AgLi3Ge (space group R3m) / r²SCAN+rVV10 / volume 15.2 Å³ per atom
NaFe(SO4)2 (space group C2/m) / r²SCAN+U / volume 12.3 Å³ per atom